* Mo3SSe3Te2 [P3m1], on the lattice of Zr3SSe3Te2: r²SCAN+rVV10 N(E) within ~0.2 eV of E_F 0.558 states/eV per atom, DOS spin polarization near E_F 93.71 %, largest local spin magnetic moment μ_spin 1.928 μ_B
* triclinic ZnGaAlS₃O [P1, #1]: DFT (r2SCAN) effective mass of electrons 0.29 m_e
* LuAl [Pm-3m], -1.6% uniaxial strain along [001]: optB86b-vdW mean atomic volume 21 Å³ per atom
* AgScSe2 [I-42d]: DFT (r2SCAN) (remark: without LO-TO splitting) highest phonon wavenumber at q = 0 (without LO–TO splitting) 281 cm-1